We ran optB88-vdW//rev-vdW-DF2 on HI adsorbed on Al-terminated θ-CuAl2(001) precovered with 13.7 O per nm² (1.46 nm² cell) (remark: the same calculation in rev-vdW-DF2 missed its lab check on clean surfaces; the surface itself rearranges; the layer rearranges into a lower form than its reference; an adsorbed state may be short-lived; the layer has a lower arrangement that the search missed; may include a further rebuilding of the surface; it binds differently on the clean surface) and found that its adsorption energy difference from the bare surface (positive if weaker) is 0.51 eV.
When RhCl(PF3)2 adsorbed on Rh(111) precovered with 6.4 CH3 per nm² (1.57 nm² cell) is calculated with RPBE//rev-vdW-DF2 (remark: the same calculation in rev-vdW-DF2 missed its lab check on clean surfaces; it may split as it lands), the adsorption energy difference from the bare surface (positive if weaker) is 0.97 eV.
When H2 adsorbed on Ru(0001) precovered with 2.0 tmm per nm² (1.02 nm² cell, tmm: trimethylenemethane) is calculated with RPBE//rev-vdW-DF2 (remark: the same calculation in rev-vdW-DF2 missed its lab check on clean surfaces; it may split as it lands), the adsorption energy difference from the bare surface (positive if weaker) is 0.09 eV.
We ran rev-vdW-DF2 on COOH on Mo(110) with preadsorbed ethylbenzene (1.7 molecules/nm²) (1.75 nm² cell, PhEt: ethylbenzene) (remark: this method missed its lab check on clean surfaces; the search may have missed a lower arrangement of the layer; the clean surface's cell may differ in width) and found that its adsorption energy difference from the bare surface (positive if weaker) is -0.14 eV.
We ran r²SCAN+rVV10//rev-vdW-DF2 on NH2/Ir(111) with 1.9 EtCp nm⁻² preadsorbed (slab area 1.61 × 10⁻¹⁴ cm² per cell) (remark: the same calculation in rev-vdW-DF2 missed its lab check on clean surfaces; the clean surface's cell may differ in width) and found that its adsorption energy difference from the bare surface (positive if weaker) is 0.31 eV.
We ran rev-vdW-DF2 on Co(iPr-dad)2 adsorbed on Co/Si-terminated CoSi(100) precovered with 20.5 Co per nm² (1.56 nm² cell, iPr-dad: 1,4-diisopropyl-1,4-diazabutadiene) (remark: this method missed its lab check on clean surfaces; it binds differently on the clean surface) and found that its adsorption energy difference from the bare surface (positive if weaker) is -2.41 eV.